{"compound": "monoclinic Mo3Al4Si2(101) surface", "space_group": "No. 5", "method": "r2SCAN meta-GGA", "surface energy σ [J/m²]": 2.10}
{"compound": "Y2MoO3(SeO3)3", "space_group": "P-1", "system": "(001) surface", "method": "r²SCAN+rVV10", "surface energy σ [J/m²]": 0.53}
{"compound": "monoclinic Y2Hf2N3(201) surface", "space_group": "No. 12", "method": "r2SCAN meta-GGA", "surface energy σ [J/m²]": 1.73}
{"compound": "NaGaSi2O6", "space_group": "C2/c", "system": "(100) surface", "method": "r2SCAN meta-GGA", "surface energy σ [J/m²]": 1.01}
{"compound": "monoclinic InSbTe4(001) surface", "space_group": "No. 12", "method": "r²SCAN+rVV10", "surface energy σ [J/m²]": 0.24}
{"compound": "cubic Cd6SnO8(110) surface", "space_group": "No. 225", "method": "r2SCAN meta-GGA", "surface energy σ [J/m²]": 1.44}
{"compound": "tetragonal IrO2(310) surface", "space_group": "No. 136", "method": "r2SCAN meta-GGA", "surface energy σ [J/m²]": 2.27}
{"compound": "orthorhombic GaSbTe(101) surface", "space_group": "No. 62", "method": "r²SCAN+rVV10", "surface energy σ [J/m²]": 0.44}
{"compound": "tetragonal AgGaSnS4(112) surface", "space_group": "No. 82", "method": "r²SCAN+rVV10", "surface energy σ [J/m²]": 0.60}
{"compound": "Sc5MgGa3", "space_group": "P63/mcm", "system": "(10-12) surface", "method": "r2SCAN meta-GGA", "surface energy σ [J/m²]": 1.38}
{"compound": "T1-Mo5Si3(301) surface", "method": "r2SCAN meta-GGA", "surface energy σ [J/m²]": 2.64}
{"compound": "rhombohedral Ti3Co4Zn(02-21) surface", "space_group": "No. 166", "method": "r2SCAN meta-GGA", "surface energy σ [J/m²]": 2.66}
{"compound": "rhombohedral Hf4TiN5(10-17) surface", "space_group": "No. 166", "method": "r2SCAN meta-GGA", "surface energy σ [J/m²]": 1.78}
{"compound": "orthorhombic YMoN2(111) surface", "space_group": "No. 62", "method": "r2SCAN meta-GGA", "surface energy σ [J/m²]": 2.10}
{"compound": "orthorhombic La2Pt4Cu3(130) surface", "space_group": "No. 64", "method": "r2SCAN meta-GGA", "surface energy σ [J/m²]": 1.28}
{"compound": "orthorhombic TiGeSi(151) surface", "space_group": "No. 63", "method": "r2SCAN meta-GGA", "surface energy σ [J/m²]": 1.40}
{"compound": "tetragonal CuCrSnS4(110) surface", "space_group": "No. 91", "method": "r2SCAN meta-GGA", "surface energy σ [J/m²]": 0.66}
{"compound": "tetragonal SrHgBr4(001) surface", "space_group": "No. 88", "method": "r2SCAN meta-GGA", "surface energy σ [J/m²]": 0.19}
{"compound": "monoclinic Hg8In(11-1) surface", "space_group": "No. 12", "method": "r²SCAN+rVV10", "surface energy σ [J/m²]": 0.49}
{"compound": "orthorhombic KMg5Ga3(001) surface", "space_group": "No. 63", "method": "r2SCAN meta-GGA", "remark": "perhaps lowered by a distortion", "surface energy σ [J/m²]": 0.53}
{"compound": "CaAsP2", "space_group": "P-1", "system": "(1-10) surface", "method": "r2SCAN meta-GGA", "surface energy σ [J/m²]": 0.62}
{"compound": "rhombohedral CdGa4As4Se(11-20) surface", "space_group": "No. 160", "method": "r²SCAN+rVV10", "surface energy σ [J/m²]": 0.74}
{"compound": "cubic Hf2MoIr(110) surface", "space_group": "No. 225", "method": "r2SCAN meta-GGA", "surface energy σ [J/m²]": 2.43}
{"compound": "monoclinic Cu2HgSiTe3S(111) surface", "space_group": "No. 8", "method": "r²SCAN+rVV10", "surface energy σ [J/m²]": 0.48}